DFT (PBEsol) predicts that monoclinic Li4Sb3Br3 (Cm) has a theoretical density of 3.785 g/cc, a mean nearest-neighbor separation of 2.611 angstrom, a lattice parameter a of 6.651 angstrom, a b-axis lattice constant of 6.952 angstrom, a c-axis lattice parameter of 12.30 angstrom and a cell angle beta (conventional cell) of 102.4 °.